Calculated properties

[DFT (PBE)] orthorhombic B₄CCeTa₄ [Immm]: mean atomic volume = 12.5 Å³/atom
[r2SCAN meta-GGA] monoclinic LaO₆Os₂ [P2₁/m]: magnetic moment = 0.00 μ_B/atom